{"compound": "Pd₃As₂S₈", "space_group": "P3̄m1", "method": "r2SCAN and r2SCAN+rVV10", "highest longitudinal-optic (LO) polar mode frequency [1/cm]": 536}